Cu2ZrCl6 (space group R-3)
functional: r2SCAN+rVV10
net magnetization: 0.00 μB per atom

PbP2O7 (space group P212121)
functional: r2SCAN
V/N: 14.1 Å³/atom